{"compound": "Re", "space_group": "P6_3/mmc, no. 194", "system": "free-standing [2-1-10] nanowire (d = 0.64 nm), 6 atoms per repeat, 300 K, current along the wire", "method": "PBEsol + non-self-consistent spin-orbit coupling on rescaled r2SCAN geometries", "remark": "not checked against measurements", "ballistic conductance G with a rigid -0.2 eV shift of the Fermi level [G₀]": 5.15, "ballistic conductance G with a rigid -0.1 eV shift of the Fermi level [G₀]": 5.02, "ballistic conductance G with a rigid +0.1 eV shift of the Fermi level [G₀]": 5.80, "ballistic conductance G with a rigid +0.2 eV shift of the Fermi level [G₀]": 4.77}
{"compound": "Al3 Ti1", "space_group": "I4/mmm, no. 139", "system": "free-standing [110] nanowire (d = 0.47 nm), D022 structure, 6 atoms per repeat, as Al4Ti2, 300 K, current along the wire", "method": "RPBE on rescaled r2SCAN geometries", "remark": "not checked against measurements; partly reconstructed from the ideal cut; gapped, so only thermal carriers conduct and the value is very unsure", "Sharvin conductance [G₀]": 0.0472, "G_ballistic/A [×10¹⁵ S/m²]": 0.0205, "ballistic conductance per unit area relative to bulk": 0.0429, "conductivity normalised by its bulk value at the same constant τ": 0.0120}
{"compound": "Al1 Nb3", "space_group": "Pm-3n, no. 223", "system": "free-standing [111] nanowire (d = 0.77 nm), 24 atoms per repeat, as Al6Nb18, 300 K, current along the wire", "method": "PBEsol + non-self-consistent spin-orbit coupling on rescaled r2SCAN geometries", "remark": "not checked against measurements; functionals differ widely on its moments; very sensitive to the Fermi level", "ballistic conductance G with a rigid -0.2 eV shift of the Fermi level [G₀]": 4.92, "ballistic conductance G with a rigid -0.1 eV shift of the Fermi level [G₀]": 5.66, "ballistic conductance G with a rigid +0.1 eV shift of the Fermi level [G₀]": 2.30, "ballistic conductance G with a rigid +0.2 eV shift of the Fermi level [G₀]": 1.65}
{"compound": "Al1 Mo3", "space_group": "Pm-3n, no. 223", "system": "free-standing [110] nanowire (d = 0.44 nm), 7 atoms per repeat, as Al2Mo5, 300 K, current along the wire", "method": "DFT-r2SCAN", "remark": "not checked against measurements; magnetic here, unlike the bulk, perhaps spuriously; functionals differ widely on its moments; gapped, so only thermal carriers conduct and the value is very unsure", "Sharvin conductance [G₀]": 0.0228, "G_ballistic/A [×10¹⁵ S/m²]": 0.0116, "ballistic conductance per unit area relative to bulk": 0.0234, "conductivity normalised by its bulk value at the same constant τ": 0.0047}
{"compound": "Al3 Ni2", "space_group": "P-3m1, no. 164", "system": "free-standing [2-1-10] nanowire (d = 0.66 nm), 10 atoms per repeat, as Al6Ni4, 300 K, current along the wire", "method": "PBEsol on rescaled r2SCAN geometries", "remark": "not checked against measurements", "Sharvin conductance [G₀]": 4.26, "G_ballistic/A [×10¹⁵ S/m²]": 0.979, "ballistic conductance per unit area relative to bulk": 1.64, "conductivity normalised by its bulk value at the same constant τ": 1.02}